Computed values

crystal  system  method  remark  pre-reaction adsorption energy (negative = energetically favorable) [eV]
amorphous InGaZnO4 with a surface OH density of 6.9 nm⁻²  reaction O-H* + SiHCl3 → O-SiHCl2* + HCl (first ligand exchange), lateral cell size 1.16 nm²  r²SCAN+rVV10  not checked against measurements; includes a rearrangement of the surface; one patch of a glass that a learned potential made; other bonds change too  -1.35